Simulation summary

When the transition state of the gas-phase ligand exchange Pt(acac)2 + BCl3 → Pt(acac)Cl + BCl2OC(CH3)(CHC(CH3)(O)) (singlet path, step 1 of 2; acac: acetylacetonate) is calculated with ωB97X-D3(BJ), the r(Pt–O) of the scissile bond is 2.02 angstrom, the Mayer bond order for the platinum–oxygen bond that undergoes cleavage in the reaction is 0.58, the r(B–Cl) of the scissile bond is 1.87 angstrom, the Mayer bond order for the boron–chlorine bond that undergoes cleavage in the reaction is 0.96, the r_Pt–Cl (bond formed during the reaction) is 2.73 angstrom and the Pt–Cl Mayer BO (bond made in the reaction) is 0.32.